Compound, Symmetry, Case, Theory, Remark, Result
Bi5SbS4Te5, "Cm, #8", "ultrathin sheet, 1L", r2SCAN+D3(BJ), -, IP 5.95 eV
(11-20)-oriented V4GeSiN2 surface, "P-6m2, #187", t_film = 4.4 Å, PET-OMat-S (machine-learned potential), -, E_surf 1.90 J/m2
TaZrHfSe6, "R3, #146", "ultrathin sheet, 2 layers thick", BEEF-vdW, -, E_vac − E_F 5.22 eV
MoV2, -, "thin film exposing the (110) face, about 11 Å thick, with niobium in place of the outermost vanadium", DFT (PBEsol), -, nearest-neighbor distance averaged over all atoms 2.601 angstrom; vertical height h between the lowest and highest atoms 8.811 angstrom; substituent–host NN distance in the slab 2.603 angstrom
CrLi2O2F, "P-3m1, #164", "neutral point defect O_i, supercell size: 24 atoms", r2SCAN+rVV10, not the ground state, total spin magnetic moment of the cell 12 Bohr magnetons; maximum local spin moment 2.565 Bohr magnetons
1T-TiSe2, -, "point defect Sc_Ti, site fraction 1/9", rev-vdW-DF2, -, average DOS within approximately ±0.4 eV of the Fermi level 0.283 states/eV per atom
NiPd2Pt2Fe5, "P4mm, #99", -, DFT (PBEsol), -, formation energy -0.09 eV per atom
(010)-oriented Ga2In3As4Sb surface, "Cm, #8", t_film = 8.5 Å, vdW-DF3-opt2, -, IP 5.03 eV